Computed values

1. C on O's site with added H near the interface of amorphous HfO2 on amorphous InGaZn4O7, 0.2 Å into the amorphous HfO2 from interface 1: r²SCAN (remark: one site in one model; the passivant doesn't stay bonded at the defect; this method missed its lab check) O-H bond distance, charge state +7 0.973 Å, harmonic O-H bond-stretching frequency, q = +7 3658 cm^-1, anharmonic O-H stretch vibration wavenumber, q = +7 3481 cm^-1, harmonic O–D stretching frequency, charge state +7 2663 cm^-1, anharmonic O-deuterium stretching vibrational frequency in the +7 charge state 2568 cm^-1